Calculated properties

A complex of substitutional scandium on the hafnium site and substitutional tungsten on the hafnium site in monoclinic hafnium dioxide (charge +2, spin 1/2, about C1 symmetry, nucleus: O with 1 W at 1.98 Å, 1 Hf at 2.10 Å and 1 Sc at 2.10 Å, 2.75 Å from the atom with the most spin) was studied in HSE06 hybrid DFT, where its smallest-magnitude principal value of the ¹⁷O hyperfine tensor equals -1.69 MHz, its ¹⁷O HFC principal value Aii (second largest in magnitude) equals -1.76 MHz, its principal component of A(¹⁷O) with the largest absolute value equals -14.9 MHz and its core-polarisation term of the isotropic ¹⁷O HFCC equals 3.53 MHz. Substitutional cadmium on the aluminum site in sapphire (aluminium oxide) (charge +1, spin 1, about C3 symmetry, nucleus: O with 4 Al at 1.85 to 2.00 Å, 3.81 Å from the atom with the most spin, mean of 3 alike) was studied in HSE06 hybrid DFT, where its smallest-magnitude principal value of the ¹⁷O hyperfine tensor equals -0.28 MHz, its ¹⁷O HFC principal value Aii (second largest in magnitude) equals -0.39 MHz, its principal component of A(¹⁷O) with the largest absolute value equals -8.75 MHz and its core-polarisation term of the isotropic ¹⁷O HFCC equals 2.27 MHz. Within HSE06 hybrid DFT, a complex of a silicon antisite on the hafnium site and a vacancy on the oxygen sublattice in hafnon (hafnium orthosilicate) (charge -1, spin 1/2, about C1 symmetry, nucleus: O with 2 Si at 1.67 to 1.76 Å and 1 Hf at 2.23 Å, 1.76 Å from the atom with the most spin) is found to have a smallest-magnitude principal value of the ¹⁷O hyperfine tensor of -8.72 MHz, a ¹⁷O HFC principal value Aii (second largest in magnitude) of -8.86 MHz, a principal component of A(¹⁷O) with the largest absolute value of -23.8 MHz and a core-polarisation term of the isotropic ¹⁷O HFCC of 3.52 MHz. Y on Ge's site in alpha-quartz GeO2 (P3121) (charge +1, spin 1, about C1 symmetry, nucleus: O with 2 Ge at 1.75 to 1.76 Å, 5.36 Å from the atom with the most spin) was studied in HSE06 hybrid DFT (remark: a lower, rearranged state exists; the ground state is unsure), where its smallest-magnitude principal value of the ¹⁷O hyperfine tensor equals -5.43 MHz, its ¹⁷O HFC principal value Aii (second largest in magnitude) equals -5.47 MHz, its principal component of A(¹⁷O) with the largest absolute value equals -12.4 MHz and its core-polarisation term of the isotropic ¹⁷O HFCC equals 1.68 MHz. Within HSE06 hybrid DFT, substitutional chromium on the tin site in tetragonal rutile stannic oxide (charge 0, spin 1, about D2h symmetry, nucleus: O with 1 Cr at 1.93 Å and 2 Sn at 2.11 Å, 1.93 Å from the atom with the most spin, mean of 2 alike) is found to have a smallest-magnitude principal value of the ¹⁷O hyperfine tensor of -0.03 MHz, a ¹⁷O HFC principal value Aii (second largest in magnitude) of 4.48 MHz, a principal component of A(¹⁷O) with the largest absolute value of 11.4 MHz and a core-polarisation term of the isotropic ¹⁷O HFCC of -3.92 MHz. A complex of substitutional scandium on the zirconium site and substitutional scandium on the zirconium site in monoclinic zirconium oxide (charge -1, spin 1/2, about C1 symmetry, nucleus: O with 2 Zr at 2.04 to 2.13 Å and 1 Sc at 2.06 Å, 2.84 Å from the atom with the most spin) was studied in HSE06 hybrid DFT (remark: this charge is never the stable one), where its smallest-magnitude principal value of the ¹⁷O hyperfine tensor equals -0.55 MHz, its ¹⁷O HFC principal value Aii (second largest in magnitude) equals -0.84 MHz, its principal component of A(¹⁷O) with the largest absolute value equals -17.8 MHz and its core-polarisation term of the isotropic ¹⁷O HFCC equals 4.70 MHz. Within HSE06 hybrid DFT, substitutional tantalum on the hafnium site in hafnium zirconate (Pc, No. 7) (polar orthorhombic phase, Hf and Zr in alternate (001) planes, charge 0, spin 1/2, about C1 symmetry, nucleus: O with 1 Ta at 2.09 Å, 2 Zr at 2.14 to 2.25 Å and 1 Hf at 2.28 Å, 2.09 Å from the atom with the most spin) is found to have a smallest-magnitude principal value of the ¹⁷O hyperfine tensor of -2.54 MHz, a ¹⁷O HFC principal value Aii (second largest in magnitude) of 4.14 MHz, a principal component of A(¹⁷O) with the largest absolute value of 5.86 MHz and a core-polarisation term of the isotropic ¹⁷O HFCC of 0.16 MHz. Within HSE06 hybrid DFT, a complex of substitutional lithium on the magnesium site and substitutional scandium on the magnesium site in B1 magnesia (charge +1, spin 1/2, about Cs symmetry, nucleus: O with 5 Mg at 2.14 to 2.21 Å and 1 Li at 2.32 Å, with the most spin) (remark: HSE06, which gave the structure, may spread the hole too far) is found to have a smallest-magnitude principal value of the ¹⁷O hyperfine tensor of 62.7 MHz, a ¹⁷O HFC principal value Aii (second largest in magnitude) of 62.8 MHz, a principal component of A(¹⁷O) with the largest absolute value of -237 MHz and a core-polarisation term of the isotropic ¹⁷O HFCC of 84.3 MHz. Within HSE06 hybrid DFT, a complex of substitutional sulfur on the oxygen site and a vacancy on the silicon sublattice in quartz (silicon dioxide) (P3221, No. 154) (charge +1, spin 1/2, about C1 symmetry, nucleus: O with 1 S at 1.57 Å and 1 Si at 1.66 Å, 1.57 Å from the atom with the most spin) (remark: this charge is never the stable one) is found to have a smallest-magnitude principal value of the ¹⁷O hyperfine tensor of 9.58 MHz, a ¹⁷O HFC principal value Aii (second largest in magnitude) of 10.4 MHz, a principal component of A(¹⁷O) with the largest absolute value of -22.9 MHz and a core-polarisation term of the isotropic ¹⁷O HFCC of 7.76 MHz. Within HSE06 hybrid DFT, substitutional beryllium on the indium site in bixbyite indium sesquioxide (charge +1, spin 1, on the In site with 6 O at a mean 2.19 Å, about C1 symmetry, nucleus: O with 3 In at 2.14 to 2.27 Å, with the most spin, mean of 2 alike) (remark: a lower, rearranged state exists) is found to have a smallest-magnitude principal value of the ¹⁷O hyperfine tensor of 38.3 MHz, a ¹⁷O HFC principal value Aii (second largest in magnitude) of 38.6 MHz, a principal component of A(¹⁷O) with the largest absolute value of -153 MHz and a core-polarisation term of the isotropic ¹⁷O HFCC of 55.2 MHz. Substitutional cobalt on the lanthanum site in hexagonal lanthanum(III) oxide (charge -1, spin 3/2, about C3v symmetry, nucleus: O with 1 Co at 2.08 Å and 4 La at 2.33 to 3.24 Å, 2.08 Å from the atom with the most spin) was studied in HSE06 hybrid DFT, where its smallest-magnitude principal value of the ¹⁷O hyperfine tensor equals -8.49 MHz, its ¹⁷O HFC principal value Aii (second largest in magnitude) equals -8.49 MHz, its principal component of A(¹⁷O) with the largest absolute value equals -17.0 MHz and its core-polarisation term of the isotropic ¹⁷O HFCC equals 2.30 MHz. Within HSE06 hybrid DFT, substitutional calcium on the yttrium site in bixbyite yttrium(III) oxide (charge 0, spin 1/2, on the Y site with 6 O at a mean 2.28 Å, about C1 symmetry, nucleus: O with 4 Y at 2.27 to 2.35 Å, 2.82 Å from the atom with the most spin) (remark: a lower, rearranged state exists) is found to have a smallest-magnitude principal value of the ¹⁷O hyperfine tensor of 3.36 MHz, a ¹⁷O HFC principal value Aii (second largest in magnitude) of 3.45 MHz, a principal component of A(¹⁷O) with the largest absolute value of -34.0 MHz and a core-polarisation term of the isotropic ¹⁷O HFCC of 10.6 MHz.